DFT results

[AMSET (on r2SCAN's bands)] rhombohedral cesium germanium chloride, wavelength: 430, thickness: 500, diameter: 20, bias: 1.2, gap: HSE06, bands: semilocal: mobility of electrons in the photodiode = 15.2 cm²/(V s), mobility of holes in the photodiode = 35.7 cm²/(V s)